calcium and tantalum co-doped GaN, rocksalt phase, at 33.3% and 16.7% of the cation sites, respectively, stress-free, one quasi-random Ga24Ca16Ta8N48 cell / r2SCAN+rVV10 (remark: not checked against measurements) / a-axis lattice parameter: 4.561 Å
Zr-doped rocksalt AlN with Zr on 12.5% of cation sites and charge-compensating cation vacancies on 4.17%, stress-free, one quasi-random Al40Zr6N48 cell / DFT (PBEsol) (remark: not checked against measurements) / a-axis lattice parameter: 4.142 Å
wurtzite-structure AlN containing 33.3 at.% calcium and 16.7 at.% tantalum relative to total cations, stress-free, one quasi-random Al24Ca16Ta8N48 cell / hybrid DFT (HSE06) (remark: not checked against measurements) / a-axis lattice parameter: 3.427 Å / unit-cell parameter c: 5.128 Å
Hf-doped wurtzite AlN with Hf on 6.25% of cation sites and charge-compensating vacancies on 2.08% of cation sites, (0001) film at +3% biaxial strain, one quasi-random Al44Hf3N48 cell / r2SCAN+rVV10 (remark: not checked against measurements) / a-axis lattice parameter: 3.233 Å / unit-cell parameter c: 4.881 Å